Computed values

triclinic Li3Hg2In3SeS7 [No. 1]; HISS; electron effective mass 0.24 m_e
ScRhPtIn [I-4m2], (100) surface, 10.7 Å film; r2SCAN; average nearest-neighbor distance 2.722 Å; film thickness (nucleus to nucleus) 9.280 Å; smallest interatomic separation 2.560 Å
tetragonal Zr3Pd4Sb4 [No. 121], neutral Sb vacancy (VSb) (site 1 of 2), 33-atom cell, from the pure elements; PBEsol; E_f 4.61 eV
monoclinic SnMoS3Se [No. 12], 2D sheet, 1 layer; r2SCAN+rVV10; average nearest-neighbor distance 2.470 Å; vertical height h between the lowest and highest atoms 3.421 Å; cell parameter a 3.386 Å; unit-cell parameter b 6.461 Å